Simulation summary

Task: estimate the r2SCAN result for V_O–H complex near the a-SiO<sub>2</sub>/a-InGaZnO<sub>4</sub> interface, model 2 (5.7 Å into the a-SiO<sub>2</sub> from interface 2) (remark: one site in one model; the passivant doesn't stay bonded at the defect; its depth differs with its charge; not checked against measurements).
Answer: binding energy relative to interstitial H 5.0 Å into amorphous SiO<sub>2</sub>, bound positive, Fermi level at the amorphous InGaZnO<sub>4</sub> valence band edge 0.33 eV